When Al2Ga4N4SbP (space group Cm) is calculated with PBE, the mean atomic volume is 16.6 Å3/atom.

We ran PBE on monoclinic Cr3Te4 and found that its mean atomic volume is 24.7 Å3/atom.

We ran PET-OMat-S (machine-learned potential) on BiAlNi2 (space group Pmn21) and found that its mean atomic volume is 15.9 Å3/atom.

We ran WC on W2Ta2CN3 (space group Fmm2) and found that its mean atomic volume is 10.5 Å3/atom.